[PBEsol] Fe2Co3 in I4/mmm, no. 139: length of lattice vector a = 2.796 angstrom, c = 13.94 angstrom
[r2SCAN] B2 ruthenium monosilicide, vanadium atom occupying a Ru lattice site, on 1 of 16 sublattice sites: length of lattice vector a = 2.913 angstrom, average distance from the dopant site to its 8 nearest neighbors = 2.482 angstrom, relative change in volume per atom = -0.027 %
[r2SCAN] MgPb3S2Se2 in R3m, no. 160, Sb atom occupying a Pb lattice site (next to 6 S), on 1 of 12 sublattice sites: length of lattice vector a = 4.123 angstrom, c = 42.15 angstrom, average distance from the dopant site to its 6 nearest neighbors = 2.910 angstrom, relative change in volume per atom = 0.326 %
[r2SCAN] Ta2SiGe in Pmm2, no. 25: length of lattice vector a = 3.260 angstrom, cell length b = 4.014 angstrom, c = 4.997 angstrom
[r2SCAN] Y4TeSe2 in R-3m, no. 166, P atom occupying a Se lattice site, 25% P doping: length of lattice vector a = 4.060 angstrom, c = 40.22 angstrom, average distance from the dopant site to its 6 nearest neighbors = 2.789 angstrom, relative change in volume per atom = -0.389 %
[r2SCAN] Cd4SiSe6 in Cc, P substituting for Se (site 2 of 6), 1 in 24: length of lattice vector a = 13.02 angstrom, cell length b = 7.360 angstrom, c = 12.98 angstrom, mean dopant–nearest-neighbour distance = 2.202 angstrom, relative change in volume per atom = -0.486 %
[r2SCAN] HfRuPdGa in I-4m2, no. 119: length of lattice vector a = 4.227 angstrom, c = 6.978 angstrom
[r2SCAN] Ba2In2Bi2P in C2/m, no. 12, Sn atom occupying a Bi lattice site, on 1 of 8 sublattice sites: length of lattice vector a = 13.16 angstrom, cell length b = 4.375 angstrom, c = 8.623 angstrom, average distance from the dopant site to its 5 nearest neighbors = 3.236 angstrom, relative change in volume per atom = -0.613 %
[r2SCAN] SrPdPO5 in C2/c: length of lattice vector a = 6.445 angstrom, cell length b = 10.49 angstrom, c = 6.734 angstrom
[r2SCAN] Ta5Se8 in C2/m, no. 12: length of lattice vector a = 12.18 angstrom, cell length b = 7.326 angstrom, c = 8.580 angstrom
[r2SCAN] Sc2Ga3AlN6 in C2/m, no. 12: length of lattice vector a = 10.04 angstrom, cell length b = 3.053 angstrom, c = 8.539 angstrom
[r2SCAN] Hf2ZrTaFe8 in P3m1, no. 156: length of lattice vector a = 4.962 angstrom, c = 8.098 angstrom
[r2SCAN] aluminum diboride in P6/mmm, no. 191, Au atom occupying an Al lattice site, 4.17% Au doping: length of lattice vector a = 3.003 angstrom, c = 3.287 angstrom, average distance from the dopant site to its 12 nearest neighbors = 2.472 angstrom, relative change in volume per atom = 1.252 %
[r2SCAN+rVV10] ZrMoTe4 in Cm, no. 8: length of lattice vector a = 14.00 angstrom, cell length b = 3.716 angstrom, c = 6.475 angstrom, crystallographic density Dx = 6.976 g/cm3, mean nearest-neighbor separation = 2.776 angstrom, interaxial angle β in the conventional cell = 99.69 degrees
[r2SCAN] Sr4Zn in Pm-3m, no. 221: length of lattice vector a = 6.306 angstrom
[r2SCAN] CaCuPtO4 in Imma: length of lattice vector a = 6.027 angstrom, cell length b = 6.336 angstrom, c = 9.385 angstrom
[r2SCAN] MgB4 in Pnma, Sr substituting for Mg, 1 in 8: length of lattice vector a = 5.467 angstrom, cell length b = 4.395 angstrom, c = 7.601 angstrom, average distance from the dopant site to its 5 nearest neighbors = 2.613 angstrom, relative change in volume per atom = 2.800 %
[r2SCAN] Ti4V3C3N4 in R3m, Sn substituting for Ti (site 1 of 4), 25% Sn: length of lattice vector a = 3.026 angstrom, c = 51.73 angstrom, average distance from the dopant site to its 6 nearest neighbors = 2.272 angstrom, relative change in volume per atom = 4.659 %
[r2SCAN] YPt2Al3 in P-3m1, no. 164, Zn atom occupying an Al lattice site, on 1 of 27 sublattice sites: length of lattice vector a = 5.366 angstrom, c = 4.189 angstrom, average distance from the dopant site to its 8 nearest neighbors = 2.644 angstrom, relative change in volume per atom = -0.147 %
[r2SCAN] MgPd4Sn2 in R-3m, no. 166, Ni atom occupying a Pd lattice site (5-fold site), on 1 of 16 sublattice sites: length of lattice vector a = 4.449 angstrom, c = 21.83 angstrom, average distance from the dopant site to its 5 nearest neighbors = 2.615 angstrom, relative change in volume per atom = -0.822 %
[r2SCAN] TiTa4NbC6 in Pmm2, no. 25, Hf atom occupying a Ti lattice site, on 1 of 4 sublattice sites: length of lattice vector a = 3.151 angstrom, cell length b = 4.461 angstrom, c = 9.452 angstrom, average distance from the dopant site to its 6 nearest neighbors = 2.256 angstrom, relative change in volume per atom = 0.799 %
[r2SCAN] Sn2Si4CGe5 in R3, no. 146, Sb atom occupying a Sn lattice site (next to 4 Ge), 25% Sb doping: length of lattice vector a = 6.722 angstrom, c = 19.54 angstrom, average distance from the dopant site to its 4 nearest neighbors = 2.564 angstrom, relative change in volume per atom = 0.394 %
[r2SCAN] MgHfPt2Sb2 in Fdd2, no. 43: length of lattice vector a = 8.953 angstrom, cell length b = 8.953 angstrom, c = 12.71 angstrom
[r2SCAN] CaPtAuAl2 in P4/nmm, no. 129: length of lattice vector a = 4.318 angstrom, c = 10.42 angstrom
[r2SCAN] Ba2InReO6 in Fm-3m, no. 225, Tl atom occupying an In lattice site, on 1 of 4 sublattice sites: length of lattice vector a = 8.363 angstrom, average distance from the dopant site to its 6 nearest neighbors = 2.476 angstrom, relative change in volume per atom = 4.329 %
[r2SCAN] Ti3Pt2NiSi3 in P3m1, no. 156, Co atom occupying a Pt lattice site (site 1 of 2), on 1 of 8 sublattice sites: length of lattice vector a = 4.052 angstrom, c = 9.978 angstrom, average distance from the dopant site to its 8 nearest neighbors = 2.404 angstrom, relative change in volume per atom = -1.446 %
[r2SCAN] Sr3SeTe2 in C2/m, no. 12, S atom occupying a Se lattice site, on 1 of 5 sublattice sites: length of lattice vector a = 8.035 angstrom, cell length b = 13.93 angstrom, c = 4.616 angstrom, average distance from the dopant site to its 6 nearest neighbors = 3.156 angstrom, relative change in volume per atom = -0.632 %
[r2SCAN] Sc6Ga2N in Fm-3m, no. 225: length of lattice vector a = 8.775 angstrom, crystallographic density Dx = 4.160 g/cm3, mean nearest-neighbor separation = 2.369 angstrom, shortest interatomic contact = 2.160 angstrom
[r2SCAN] Hg2SiTe4 in I-42m, no. 121: length of lattice vector a = 6.513 angstrom, c = 11.44 angstrom
[r2SCAN] InAl5Sb6 in Cm, no. 8, Ge atom occupying a Sb lattice site (site 6 of 6), on 1 of 18 sublattice sites: length of lattice vector a = 16.33 angstrom, cell length b = 4.364 angstrom, c = 10.48 angstrom, average distance from the dopant site to its 4 nearest neighbors = 2.490 angstrom, relative change in volume per atom = -1.252 %
[HSE06] LiLuSe2 in R-3m, no. 166: length of lattice vector a = 3.986 angstrom, c = 19.37 angstrom, crystallographic density Dx = 6.353 g/cm3, mean nearest-neighbor separation = 2.810 angstrom, average distance between Se and its 6 nearest neighbours = 2.811 angstrom
[r2SCAN] ScGa3Al3N7 in Cm, no. 8, Ge atom occupying an Al lattice site (site 2 of 3), on 1 of 9 sublattice sites: length of lattice vector a = 10.55 angstrom, cell length b = 3.180 angstrom, c = 9.563 angstrom, average distance from the dopant site to its 4 nearest neighbors = 1.893 angstrom, relative change in volume per atom = 0.429 %